Calculations on triclinic Sn5Si3 (P1) (-2.4% biaxial strain in the (001) plane) with SevenNet-0 (machine-learned potential) yield a strain-induced change in total energy of 5.735 meV/atom and a mean in-plane stress σ_∥ (positive = tensile) of -1.355 GPa.
Calculations on orthorhombic LiCaN (Pnma) (+1% biaxial strain in the (001) plane) with GGA-PBEsol yield a static dielectric constant ε_0 of 13.2.